According to HSE06 hybrid DFT, a neutral missing strontium atom (VSr) in Sr2Cu4GeAs3 (#115) (relative to the pure elements, supercell of 30 atoms) (remark: doubtful: it includes the strain energy of another functional's geometry) has an E_form of 4.00 eV. At the DFT-LDA level, the (110) surface of MgAuSb (F-43m) (13.7 Å film) shows a computed bandgap of 0.00 eV. According to HSE06 hybrid DFT, the (10-10) surface of Hf6AlAs2 (P-62m) (18.8 Å film) has an electronic density of states near the Fermi level (within about 0.2 eV) of 0.456 states/eV per atom. According to optB88-vdW, a (100)-oriented Ca2SnO4 surface (#55) (11.5-Å-thick slab) has a conduction band minimum below the vacuum level of 3.86 eV. At the PET-MAD-S 1.6 (machine-learned potential) level, Ti3SnC (#127) (remark: doubtful) shows a mean atomic volume of 15.1 Å3/atom. According to MACE-MPA-0 (machine-learned potential), tin-site antimony (SbSn) (4-fold site) in Sn2GeSi3N8 (#160) (1 out of 4) has a substitutional energy of 2.15 eV. According to HISS, bismuth-site molybdenum (MoBi) in BaLaNiBiO6 (#8) (1 out of 4) (remark: doubtful: the moment doesn't fit the electron count, so bands are partly filled on this k-mesh) has a computed width of the largest electronic gap close to EF of 1.042 eV, a computed energy separation between the highest filled and lowest empty states of 0.000 eV, a total spin magnetic moment of the cell of 7.246 Bohr magnetons and a largest local spin magnetic moment μ_spin of 1.743 Bohr magnetons. At the HSE06+D3 level, GaAlSeS (P3m1) shows a computed bandgap of 2.26 eV.